compound	symmetry	system	functional	remark	result
GaNaSe2	I4/mcm	neutral point defect Na_{Ga}, 32-atom supercell	DFT (PBEsol)	doubtful	total magnetic moment per cell 0.354 Bohr magnetons; highest spin moment of any atom 0.025 Bohr magnetons
CdI2-type magnesium iodide	-	neutral point defect Mg_{I}, 27-atom supercell	DFT (r2SCAN)	doubtful	total magnetic moment per cell 0.999 Bohr magnetons
In2GaAlN4	I-4	neutral Ga vacancy, 32-atom cell	mBJ	-	total magnetic moment per cell 3 Bohr magnetons; highest spin moment of any atom 0.535 Bohr magnetons
GeSiN2O	Cm	neutral point defect v_{Ge}, 30-atom supercell	DFT (PBE)	-	total magnetic moment per cell 4 Bohr magnetons; highest spin moment of any atom 0.399 Bohr magnetons
CsBC7	Amm2	neutral point defect O_{i}, 36-atom supercell	DFT (PBEsol)	doubtful: the moment doesn't fit the electron count, so bands are partly filled on this k-mesh	total magnetic moment per cell 1.104 Bohr magnetons; highest spin moment of any atom 0.677 Bohr magnetons
2H-molybdenum disulfide	-	point defect Fe_{Mo}, 1-in-8 doping, with +1% equibiaxial strain parallel to (0001)	PBE+D3(BJ)	-	total magnetic moment per cell 2.006 Bohr magnetons; highest spin moment of any atom 1.788 Bohr magnetons
4H-SiC	P63mc	Al substituting for Si (site 1 of 2), under +1% of biaxial strain in the (0001) plane, 1 in 16	DFT (LDA)	doubtful	total magnetic moment per cell 0.067 Bohr magnetons; highest spin moment of any atom 0.016 Bohr magnetons
Al5ScN6	Cm	neutral point defect v_{N} (site 2 of 6), 36-atom supercell	DFT (r2SCAN)	-	total magnetic moment per cell 1 Bohr magnetons; highest spin moment of any atom 0.179 Bohr magnetons
Ta2O5	Cmmm	N substituting for O (site 1 of 3), 1 in 20	DFT (PBE)	-	total magnetic moment per cell 1 Bohr magnetons; highest spin moment of any atom 0.568 Bohr magnetons
WZrBi2O8	C2	neutral point defect v_{Bi} (site 2 of 2), 24-atom supercell	DFT (PBEsol)	doubtful	total magnetic moment per cell 0.334 Bohr magnetons; highest spin moment of any atom 0.080 Bohr magnetons
Na3VO4 (sodium orthovanadate)	I-42m	point defect Ti_{V}, 1-in-4 replacement	PBE+U	-	total magnetic moment per cell 1.001 Bohr magnetons; highest spin moment of any atom 0.194 Bohr magnetons
BaSe (barium selenide)	I4/mmm	neutral point defect v_{Ba}, 32-atom supercell at -0.75% (001) epitaxial strain	HSE03	doubtful	total magnetic moment per cell 2 Bohr magnetons